DFT results

Crystal	Symmetry	System	Method	Remark	Isotropic hyperfine interaction with the ²⁹Si nucleus [MHz]	Anisotropic ²⁹Si hyperfine constant b (A∥ = a + 2b) [MHz]
4H-SiC	P63mc	rhodium incorporated on the silicon sublattice, 4H polytype, charge 0, spin 1/2, on the hexagonal site of Si, about Cs symmetry, nucleus: Si with 4 C at 1.84 to 1.89 Å, 3.12 Å from the atom with the most spin, mean of 2 alike	HSE06	the isotropic part lacks core polarization	11.7	-0.50